LDA run on NbBiLi2O6(11-20) (R-3, #148), slab thickness = 7.7 Å finished: ionization potential = 7.29 eV
revTPSS run on BN (F-43m), (110) surface, 7.7 Å film finished: ionization potential = 6.58 eV